DFT results

PBEsol on HSE06 geometries gives Hf-site Ti adjacent to H in an interstitial position in HZO (space group Pc) (polar orthorhombic phase, Hf and Zr in alternate (001) planes, charge -3, spin 1, about C1 symmetry, nucleus: Zr with 7 O at 2.07 to 2.34 Å, 3.4 Å from the atom with the most spin) (remark: hardly checked against measurements for such a metal; the isotropic part is numerically unsure by about 3 MHz; the isotropic part lacks core polarization) an isotropic hyperfine parameter a for zirconium-91 of 3.80 MHz.
r²SCAN on HSE06 geometries gives Zr-site Mn in m-zirconia (charge -1, spin 2, about C1 symmetry, nucleus: Zr with 7 O at 2.06 to 2.31 Å, 3.3 Å from the atom with the most spin) (remark: hardly checked against measurements for such a metal; the isotropic part is numerically unsure by about 3 MHz; the isotropic part lacks core polarization; in a test radical the isotropic part was over 25% off the all-electron value) an isotropic hyperfine parameter a for zirconium-91 of -1.67 MHz.
PBEsol on HSE06 geometries predicts that O-site N in zircon-type ZrSiO$_{4}$ (charge +2, spin 1/2, about C1 symmetry, nucleus: Zr with 7 O at 2.02 to 2.45 Å and 1 N at 2.21 Å, 2.21 Å from the atom with the most spin) (remark: a lower, rearranged state exists; the isotropic part is numerically unsure by about 3 MHz; the isotropic part lacks core polarization) has an isotropic hyperfine parameter a for zirconium-91 of 5.22 MHz.